DFT results

(110)-oriented monoclinic Pb3Se2Te surface (space group P2/m, no. 10), t_film = 3.8 Å; DFT (PBEsol); ionization potential 4.26 eV
(11-20)-oriented trigonal CaSnTeO6 surface (space group P312, no. 149), t_film = 5.3 Å; HISS; ionization potential 8.78 eV
ZrS2I2 (space group P-1), sheet, 1 layer; HISS; ionization potential 7.07 eV
monoclinic rubidium strontium tin selenide (Rb2SrSn2Se4) (space group C2/m, no. 12), (010) face, t_film = 6.3 Å; DFT (PBEsol); ionization potential 4.38 eV
SC16 GaAs (space group Pa-3), (001) surface, 3.5 Å film; MS2; ionization potential 5.66 eV [expt.: GaAs (F-43m): ionisation energy = 5.55 eV ((001) face, c(2x8) reconstruction, work function plus Fermi level position)]
NbS2H (space group R3m), sheet, 3 layers; HSE06+D3 (remark: doubtful); ionization potential 6.68 eV
GeTe (space group P212121), sheet, 2 layers; hybrid DFT (HSE06); ionization potential 5.10 eV
Rb2AuCuTe2 (space group C2/m), (010) surface, 8.1 Å film; revTPSS; ionization potential 3.07 eV
monoclinic InSb3STe5 (space group Cm, no. 8), 2D sheet, 2 ML; r²SCAN+D4 (remark: doubtful); ionization potential 5.19 eV
(010)-oriented monoclinic KGeF2Cl surface (space group P2_1/m, no. 11), t_film = 5.9 Å; hybrid DFT (HSE06); ionization potential 6.75 eV
InGa3Se3S, sheet; DFT (LDA); ionization potential 6.09 eV
hexagonal barium palladium oxide (BaPdO3) (space group P6_3mc, no. 186), (10-10) face, t_film = 9.8 Å; HISS; ionization potential 5.69 eV
(010)-oriented orthorhombic Cd2Hg3S3Se2 surface (space group Imm2, no. 44), t_film = 8.5 Å; DFT (PBEsol); ionization potential 5.52 eV
tetragonal rubidium copper carbide (RbCuC2) (space group P4/mmm, no. 123), (110) face, t_film = 9.5 Å; DFT (PBEsol); ionization potential 4.44 eV
GeO2 (space group Pnma), (100) surface, 9.7 Å film; r²SCAN+rVV10; ionization potential 7.29 eV
monoclinic tantalum molybdenum rhenium sulfide (TaMoReS6) (space group Cm, no. 8), 2D sheet, 1L; r²SCAN+D3(BJ); ionization potential 5.73 eV